Simulation summary

Ca2AuO2Br (R-3m), neutral H interstitial, 24-atom cell, from the pure elements by SCAN (remark: doubtful: it includes the strain energy of another functional's geometry) -> formation energy E_f 1.11 eV
Ta2Pd9Ni (P4/mmm), neutral Ta-on-Ni antisite, 48-atom cell, from the pure elements by r2SCAN+rVV10 (remark: doubtful: it includes the strain energy of another functional's geometry) -> formation energy E_f -0.84 eV
TaPt₉Cu₂ (P4/mmm), neutral vacancy on the Pt sublattice (site 1 of 4), 24-atom cell, chemical potentials of the pure elements by DFT-HSE06 (remark: doubtful: it includes the strain energy of another functional's geometry) -> formation energy E_f 1.84 eV
Fe₆Ga₂B (P31m), neutral vacancy on the Fe sublattice (9-fold site), 27-atom cell, chemical potentials of the pure elements by MACE-MPA-0 (machine-learned potential) -> formation energy E_f 0.91 eV
PuB₂C (R3̄m), neutral vacancy on the B sublattice, 24-atom cell, chemical potentials of the pure elements by DFT-r2SCAN (remark: doubtful: it includes the strain energy of another functional's geometry) -> formation energy E_f 3.21 eV
MgCd₃S₃Te (Cm), neutral vacancy on the Cd sublattice (site 5 of 6), 32-atom cell, chemical potentials of the pure elements by DFT (LDA) (remark: doubtful: it includes the strain energy of another functional's geometry) -> formation energy E_f 3.36 eV
Cd₃Hg₃S₅Te (Cm), neutral Te-on-S antisite defect (site 3 of 3), 36-atom cell, chemical potentials of the pure elements by DFT (LDA) (remark: doubtful: it includes the strain energy of another functional's geometry) -> formation energy E_f 0.45 eV
Ag₂SnSb (P2₁/m), neutral Ag-on-Sn antisite defect, 32-atom cell, chemical potentials of the pure elements by DFT-PBEsol -> formation energy E_f 0.44 eV